Calculated properties

We ran PBEsol on HSE06 geometries on a Fe–Li defect pair (Fe_{Ga}–Li_{Ga}) in wurtzite GaN (charge +1, spin 3, about Cs symmetry, nucleus: Ga with 4 N at 1.93 to 1.96 Å, 3.2 Å from the atom with the most spin, mean of 2 alike, the lower in isotropic coupling's size of 2 such) (remark: may be spin-contaminated; not a gapped ground state in this method) and found that its quadrupole coupling eQVzz/h of ⁶⁹Ga is 7.55 MHz and its net spin on the atom (in its Voronoi cell) is 0.012 electrons.
When a Be–Zr defect pair (Be_{Ga}–Zr_{Ga}) in monoclinic Ga2O3 (charge +1, spin 1/2, on the Ga site with 4 O at a mean 1.84 Å and the Ga site with 6 O at a mean 2.00 Å, about C1 symmetry, nucleus: Ga with 6 O at 1.92 to 2.11 Å, 2.11 Å from the atom with the most spin) is calculated with HSE06, the quadrupole coupling eQVzz/h of ⁶⁹Ga is 22.0 MHz, the field-gradient asymmetry η is 0.22, the net spin on the atom (in its Voronoi cell) is -0.006 electrons, the net s spin on the atom (in its PAW sphere) is -0.003 electrons, the net p spin on the atom (in its PAW sphere) is -0.006 electrons and the net d spin on the atom (in its PAW sphere) is -0.001 electrons.